At the PBEsol level, diffusion of the pair of substitutional Ni and a vacancy on Si sites along the (114)[1-10] symmetric tilt grain boundary in C11b MoSi2 (remark: not checked against measurements; may be too low, as the bulk's cell is small) shows a migration barrier in the easiest direction minus the bulk's, plus the segregation energy of -4.03 eV.

At the r2SCAN+rVV10 level, NO adsorbed on fluorinated bixbyite In2O3(111), with 3.4 bridging F per nm² (coverage 0.56 per nm², intact) (remark: not checked against measurements; a self-trapped state could be lower; the gap nearly closes, so it's sensitive to the cell and method; a bond of the surface opens) shows an E_slab+ads − E_slab − E_ads,free of -0.39 eV.

At the PBEsol on rescaled r2SCAN geometries level, the Cl interstitial (Cl(i)) in ZrSi2 (space group Cmcm, No. 63) (Cl takes a site of Si and pushes that atom out, under 1 bar of Cl2, if no compound forms) (remark: not checked against measurements) shows a log₁₀ ceq (dissolved Cl atoms per host atom, T = 100 °C) of -56.8, a log₁₀ ceq (dissolved Cl atoms per host atom, T = 400 °C) of -33.4 and a log₁₀ ceq (dissolved Cl atoms per host atom, T = 800 °C) of -22.4.

At the r2SCAN+rVV10//rev-vdW-DF2 level, the reaction N2H4* → 2 NH2* on Rh(111) precovered with 1.3 (Cp) per nm² (1.57 nm² cell) (remark: the same calculation in rev-vdW-DF2 missed its lab check on clean surfaces' barriers; any barrier to entering the layer is left out; the slab's lower magnetic state isn't used) shows an energy of the activated complex relative to the reactant in the gas phase of -1.06 eV.

At the r2SCAN+rVV10 level, the etch step CH3Cl(g) → CH3 (on 3 Co) + Cl (on 3 Co) (CH3Cl breaking its C-Cl bond) on Co(0001) at zero adsorbate coverage (0.84 nm² cell) (remark: the saddle covers only a later part of the step; the saddle may be that of another motion) shows a r(Cl-C) at the TS, bond broken of 4.65 Å and a lower bound on the imaginary frequency of the first-order saddle point of 208 1/cm.

At the PBEsol level, the band of the antisymmetric Ru-C stretch of CH bonded to two C and Ru (mixed with the skeletal bend at CH bonded to two C and Ru; one mode per cell) at the reacting site before the step O-Ru(C5H5)* + H2O → O-Ru(OH)* + CpH (earlier: RuCp2 binds at O-H and loses Cp as CpH) on hydroxylated α-cristobalite SiO2(101) (single silanols, 4.9 OH/nm²) (1.6 nm² cell) (remark: not checked against measurements) shows an IR intensity per cell with the field normal to the surface of 0.9 km/mol.

According to r2SCAN on HSE06 geometries, Zr on Hf's site next to interstitial O in monoclinic HfO2 (space group P21/c) (charge +1, spin 1/2, about C1 symmetry, nucleus: O with 3 Hf at 2.05 to 2.13 Å and 1 O at 2.29 Å, 2.29 Å from the atom with the most spin) (remark: this charge is never the stable one; in a test radical the isotropic part was over 25% off the all-electron value) has an isotropic ¹⁷O hyperfine constant A_iso of -27.6 MHz and a uniaxial hyperfine constant b of the oxygen-17 nucleus (A∥ = a + 2b) of -19.4 MHz.

At the r2SCAN level, the P interstitial (P(i)) in TiSi2 (space group Fddd, No. 70) (another low site, P takes a site of Si and pushes that atom out, P next to 5 Ti and 8 Si, host Si displaced off the lattice sites, 0.04 Å from the nearest ideal Si site) shows a Bader charge on P of -1.16 e and a P Bader volume of 17.6 Å3.

At the HSE06+D3(BJ)//r2SCAN+rVV10 level, a single Al adatom on monolayer 1T-SnS2 (unreacted with the surface) (remark: the same calculation in r2SCAN+rVV10 missed its lab check; the intact adatom is only metastable; the program warned about an electronic state) shows an adsorption energy relative to the isolated gas-phase atom (positive = exothermic) of 2.37 eV.

At the HSE06 on r2SCAN geometries level, a Ga atom (bonded to 4 O; 3.39 Å from the defect) at an O vacancy holding one H (charge +1; as H on metal; the missing O was bonded to 1 Ga and 3 Zn; nearest metals Ga at 1.8 Å, Zn at 2.1 Å, Zn at 2.4 Å, Zn at 2.5 Å and In at 3.2 Å) in In-Ga-Zn oxide (amorphous, 3:2:1 metal atomic ratio) (remark: such values missed their lab check; a learned potential made the glass) shows a ⁷¹Ga quadrupole coupling C_Q (eQV_zz/h) of 22.8 MHz.

According to harmonic transition-state theory on rev-vdW-DF2, the reaction Ir(Me-amd)(CO)2* → Ir(Me-amd)(CO)* + CO* on Ir(111) precovered with 7.4 Si per nm² (1.61 nm² cell, Me-amd: N,N'-dimethylacetamidinate) (remark: this method missed its lab check on clean surfaces' barriers; the barrier may be far too high, as the path may not begin at the reactant's lowest pose; may be too fast, as any rise to the separated fragments isn't counted) has a log10 of the reaction probability per incident gas molecule at 300 °C of 0.0.

At the r2SCAN level, a zinc–selenium divacancy (Vac(Zn)–Vac(Se)) in ZnSe (in its lowest form at each charge) (remark: not checked against measurements) shows a minimum eigenvalue of the elastic dipole tensor P(q = -2), electron chemical potential at the VBM (positive for a defect that expands the host) of -18.8 eV, an intermediate principal double-force moment of the defect (elastic dipole, positive = expansive), charge -2, Fermi level at the top of the valence band of -18.8 eV and a largest eigenvalue of the defect force-dipole tensor at charge -2, with the Fermi level at the valence band edge (positive when the defect expands the lattice) of -11.6 eV.

At the r2SCAN+rVV10 level, initially bare rutile TiO2(110), after replacing 2.6 O per nm² by S (1.15 nm² cell) (remark: sensitive to the slab's thickness) shows a shift of the vacuum level from the unmodified surface, relative to the potential deep in the slab of 0.29 eV.

According to PBEsol, Ni at the Σ13 (31-40)[0001] symmetric tilt grain boundary in hcp Ru (one solute atom per 0.83 nm²) (remark: the same calculation in r2SCAN missed its lab check) has a solute binding energy at the most stable site relative to a substitutional site in bulk Ru, negative if bound of -0.66 eV.

According to rev-vdW-DF2, Al(N(CH3)2)2Cp adsorbed on Al-terminated Ni2Al3(10-11) (remark: this method missed its lab check on binding energies; an adsorbate's ring lies on the surface, and has nearly left its metal) has a G_ads (harmonic), 10 Pa, 200 °C of -1.59 eV, a G_ads (harmonic), 10 Pa, 300 °C of -1.22 eV and a G_ads (harmonic), 10 Pa, 400 °C of -0.85 eV.

At the PBEsol level, a CuInP2S6-type AgSbP2S6 monolayer (relaxed from a polar start) (remark: not checked against measurements; another form is lower than the polar one) shows a lattice parameter a of 6.265 Å, a vertical distance between the topmost and bottommost atoms of 3.38 Å, an out-of-plane polarization P_2D (positive upward) of 0.870 pC/m and an electrostatic potential step ΔV (upper minus lower vacuum) of 0.098 V.